Computed values

DFT (PBEsol) run on CrWN2 [P-3m1, #164], +1% uniaxial strain parallel to [0001] (remark: doubtful) finished: lattice constant a = 2.765 Å, lattice constant c = 5.443 Å, density = 12.16 g/cm³, mean nearest-neighbour (NN) spacing = 2.068 Å, shortest W nearest-neighbour distance = 2.160 Å, longest W bond length in the first coordination shell = 2.160 Å
DFT (r2SCAN) run on SnGe [Imm2, #44], -1% uniaxial strain parallel to [010] finished: mean density of states in a window of roughly ±0.2 eV centred on EF = 0.059 states/eV per atom, E_strained − E_unstrained = 0.871 meV/atom, uniaxial stress (tension positive) = -0.904 GPa
DFT (r2SCAN) run on NaLiBi2Hf4O12 [Pm, #6] finished: density = 8.765 g/cm³, mean nearest-neighbour (NN) spacing = 2.107 Å, lattice constant a = 5.572 Å, cell length b = 7.982 Å, lattice constant c = 5.767 Å, lattice parameter β (conventional cell) = 90.03 °
WC run on NaAgO [I4/mmm], started as I-4m2 finished: structural energy difference relative to the I4/mmm form = 0.00 meV/atom
PET-OMat-S (machine-learned potential) run on Li2HfWO6 [R3, #146] finished: lowest ω_opt(Γ) (< 0 if imaginary) = 149.9 cm⁻¹
DFT (r2SCAN) run on Si4CSn3 [Pm, #6], +3% uniaxial strain parallel to [010] finished: lattice constant a = 5.603 Å, cell length b = 3.985 Å, lattice constant c = 7.963 Å, density = 4.487 g/cm³, mean nearest-neighbour (NN) spacing = 2.245 Å, shortest Sn nearest-neighbour distance = 2.262 Å
DFT-LDA run on LiHgP [F-43m, #216] (remark: doubtful) finished: G_VRH = 36.32 GPa, Hill Young's modulus EH = 92.02 GPa, second-order elastic constant C11 = 104.0 GPa, second-order elastic constant C12 = 46.68 GPa, second-order elastic constant C44 = 42.58 GPa, Poisson's ratio (Voigt–Reuss–Hill average) = 0.267
PET-MAD-S 1.6 (machine-learned potential) run on NbCrGe [P-62m, #189], +1.5% uniaxial strain parallel to [0001] finished: E_strained − E_unstrained = 2.157 meV/atom, uniaxial stress (tension positive) = 3.145 GPa
DFT (PBEsol) run on FePI [Pmn21], -1% uniaxial strain along [010] finished: lattice constant a = 3.557 Å, lattice constant c = 5.866 Å, density = 6.731 g/cm³, mean nearest-neighbour (NN) spacing = 2.350 Å, average transverse strain = 0.253 %
GFN1-xTB (tight binding) run on SnGe2 [P-3m1] finished: mean atomic volume = 27.0 Å3/atom
DFT (PBEsol) run on GeCdZn2O4 [Pm, #6] finished: formation enthalpy = -1.25 eV per atom
DFT (PBEsol) run on In2GaAlO6 [P-6m2, #187] (remark: without LO-TO splitting) finished: top zone-centre optical mode = 717 cm⁻¹